DFT results

According to r2SCAN, nitrogen-site sulfur (S_N) (site 2 of 2) in In6N2P3As (P3m1) (1 of 8 replaced) (remark: doubtful: the moment doesn't fit the electron count, so bands are partly filled on this k-mesh) has a total magnetic moment per cell of 0.776 Bohr magnetons and a largest atomic spin magnetic moment of 0.058 Bohr magnetons.
According to r2SCAN, the (010) face of SrMg5In2 (Immm) (thickness t = 8.7 Å) has a ⟨dNN⟩ of 2.988 Å, an extent of the slab's atomic coordinates along the surface normal of 7.090 Å and a shortest interatomic distance of 2.898 Å.
At the HSE06 level, the (11-20) face of InGaNAs (R3m) (thickness t = 3.7 Å) (remark: doubtful: it includes the strain energy of another functional's geometry) shows a surface energy σ of 0.18 J m-2.
According to MACE-MPA-0 (machine-learned potential), BaSrLaFeO6 (F-43m) (remark: not the ground state) has an incompressibility of 110 GPa.
According to HSE06, selenium-site tellurium (Te_Se) (site 1 of 3) in a sheet of ordered HfS0.5Se1.5 (1 of 18 replaced) has a calculated widest gap in the density of states around EF of 1.286 eV and a calculated occupied-unoccupied gap of 1.286 eV.
At the HSE06 level, the (100) surface of BaMgY2O5 (Immm) (7.5 Å film) shows a conduction band minimum below the vacuum level of 1.26 eV.
According to PBEsol, a neutral vacant zirconium site (Va_Zr) in zirconium ruthenium phosphide (ZrRuP) (P31m) (cell size N_atoms = 27) has a DOS within ~0.4 eV of EF of 0.484 states/eV per atom.
According to HSE06, the (001) surface of Ta6W5Al (Immm) (13.6 Å film) has a calculated Eg of 0.00 eV.
At the PET-MAD-S 1.6 (machine-learned potential) level, Pd2PtGe2 (Cmc21) shows a volume per atom of 15.9 A^3/atom.
At the PBEsol level, Ni substituting for Pd in Sr2PdAuIn4 (Amm2) (1 in 4) shows a substitution energy E_sub of 1.11 eV.
At the PBEsol+DMFT level, AgCu2MnSe4 (I-42m) shows a maximum PM-phase persistent d-shell moment of 2.742 Bohr magnetons and a largest instantaneous d-shell magnetic moment of 3.147 Bohr magnetons.
According to LDA, the (11-20) face of LiAuC2 (P-6m2) (thickness t = 13.1 Å) has a conduction band minimum below the vacuum level of 4.95 eV.
At the HISS level, a neutral vacant silicon site (Va_Si) in Sc4SiAsS2 (P2/m) (cell size N_atoms = 32) shows a DOS within ~0.4 eV of EF of 0.258 states/eV per atom.
At the r2SCAN level, the (11-20) face of InGa4PAs4 (R3m) (thickness t = 8.1 Å) shows a surface energy σ of 0.64 J m-2.
According to LDA, cobalt-site nickel (Ni_Co) in MgZrIrCo (F-43m) (1 of 8 replaced) (remark: doubtful) has a total magnetic moment per cell of 0.000 Bohr magnetons.
According to PBEsol+DMFT, Al substituting for Pb in Pb2TiNbO6 (Fm-3m) (1 in 8) has a maximum PM-phase persistent d-shell moment of 0.150 Bohr magnetons and a largest instantaneous d-shell magnetic moment of 1.416 Bohr magnetons.